Calculated properties

According to PBEsol, In2GaAl2As5 (space group Cm) has an E_f of -0.31 eV per atom.
At the PBE level, Ca2SeSO6 (space group Pmn21) shows an E_f of -2.00 eV per atom.
According to SevenNet-l3i5 (machine-learned potential), HfN6Nb5 (space group P-6m2) has an E_f of -1.19 eV per atom.
At the PBE+D3(BJ) level, a sheet of HfSnS3Se (space group Cm) (1 layer) shows an E_f of -0.92 eV per atom.
According to PBE, AlIn2N6Y3 (space group P3m1) (remark: doubtful: it includes the strain energy of another functional's geometry) has an E_f of -0.86 eV per atom.
At the LAK level, BaSrTe6Ti2 (space group P-6m2) (remark: doubtful: it includes the strain energy of another functional's geometry) shows an E_f of -1.01 eV per atom.
According to PET-OMat-S (machine-learned potential), a nanosheet of ordered Bi2Se1.5Te1.5 (space group P2/m) (thickness 1 layer) (remark: doubtful: it includes the strain energy of another functional's geometry) has an E_f of -0.30 eV per atom.
According to PBEsol, AlN3ScY (space group P3m1) (remark: doubtful: it includes the strain energy of another functional's geometry) has an E_f of -1.67 eV per atom.